trigonal ZnHfN2 (space group P3m1, trigonal), temperature: 300, mass of: N, mass: 4.0 / Boltzmann equation in r²SCAN, with N's mass set to 4 / orientation-averaged phonon thermal conductivity at 300 K from the Boltzmann transport equation using r²SCAN and a modified mass for one element 10.35 W/(m·K) / maximum directional κL at 300 K from the r2SCAN phonon Boltzmann transport equation with one element's mass modified 11.48 W/(m·K) / lattice thermal conductivity along the least conductive direction at 300 K (BTE, r2SCAN, one element's atomic mass modified) 8.10 W/(m·K) / ratio of κph along the most conductive direction to that along the least conductive at 300 K with one element assigned a different mass (Boltzmann transport, r²SCAN meta-GGA) 1.42 / r2SCAN BTE isotope-pure κph at T = 300 K, averaged over directions, with one element assigned a different mass 10.52 W/(m·K) / mean fractional linewidth ⟨Γ/ω⟩ at T = 300 K from the phonon BTE (r2SCAN, one element assigned a different mass) 2.42 %
tetragonal BeZnGe2As4 (space group I-42m, tetragonal), temperature: 750, mass of: As, mass: 45.8 / Boltzmann equation in r²SCAN+rVV10, with As's mass set to 45.8 (remark: without scattering by electrons) / orientation-averaged phonon thermal conductivity at 750 K from the Boltzmann transport equation using r²SCAN and a modified mass for one element 10.48 W/(m·K) / maximum directional κL at 750 K from the r2SCAN phonon Boltzmann transport equation with one element's mass modified 11.29 W/(m·K) / lattice thermal conductivity along the least conductive direction at 750 K (BTE, r2SCAN, one element's atomic mass modified) 8.84 W/(m·K) / ratio of κph along the most conductive direction to that along the least conductive at 750 K with one element assigned a different mass (Boltzmann transport, r²SCAN meta-GGA) 1.28 / r2SCAN BTE isotope-pure κph at T = 750 K, averaged over directions, with one element assigned a different mass 10.78 W/(m·K) / κph,a (750 K, r2SCAN BTE, modified mass for one atomic species) 11.29 W/(m·K)
triclinic CuZn3InS5 (space group P1, triclinic) / r²SCAN / ion-clamped dielectric constant (r²SCAN) 6.22
orthorhombic YCrGeO5(121) slab (space group Pbam, orthorhombic) / r²SCAN+U / valence band maximum below the vacuum level 5.52 eV
monoclinic Tl4As2S5 (space group Cm, monoclinic) / an independent-particle absorption spectrum (r²SCAN, shifted to HSE06's gap) / calculated absorption onset relative to the band gap 0.43 eV / refractive-index anisotropy at 589 nm 0.377 / refractive index at 589 nm 3.51
1T-silicon ditelluride / vdW-DF3-opt2 / formation energy per atom 0.06 eV atom⁻¹
FeRh5Ga4 (space group P4/mmm) / r²SCAN / bulk modulus B 212 GPa
cubic Co2GaGe (space group Fm-3m, cubic) / r²SCAN / atomic volume 11.8 A^3/atom
monoclinic Zn2NiTa2O8 (space group C2/c, monoclinic) / r²SCAN+U (remark: the magnetic order is undecided) / net magnetic moment μ 0.15 μB per atom
monoclinic MgSb2Se4 (space group C2/m, monoclinic) / HSE06 / calculated direct gap Eg^dir 1.65 eV
hexagonal Ta2MnAl3(11-22) slab (space group P6_3/mmc, hexagonal) / r²SCAN / surface energy 2.16 J/m^2
Na5GaGe2 (space group Ibam) / r²SCAN / mass density 3.09 g/cm3 / decomposition energy (negative if stable) 99 meV/atom / cohesive energy 2.10 eV atom⁻¹ / DOS at EF 0.12 per eV per atom